Calculated properties

According to PBE0-D3(BJ) on r²SCAN+rVV10 geometries, one He atom in Y2Si2O7 in non-crystalline form (remark: not checked against measurements; a learned potential made the glass) has a solution energy at the most stable site (relative to the free gas, negative if bound, median of 5 cells) of 0.04 eV. At the r²SCAN+rVV10 level, one NH3 molecule in TiSi2O6 in non-crystalline form (remark: not checked against measurements; a learned potential made the glass; in some cells counted from a lower form of the glass) shows a solution energy at the most stable site (relative to the free gas, negative if bound, median of 5 cells) of -1.26 eV and a median of the minimum-energy-site solution energies of 5 cells (ZPVE included, free gas as reference, negative means bound) of -1.13 eV. According to rev-vdW-DF2 on r²SCAN+rVV10 geometries, one Kr atom in Al3O3N in non-crystalline form (remark: not checked against measurements; a learned potential made the glass) has a solution energy at the most stable site (relative to the free gas, negative if bound, median of 5 cells) of 2.27 eV. At the r²SCAN on r²SCAN+rVV10 geometries level, one N2 molecule in As2Se3 in non-crystalline form (remark: not checked against measurements; a learned potential made the glass) shows a solution energy at the most stable site (relative to the free gas, negative if bound, median of 5 cells) of 0.16 eV.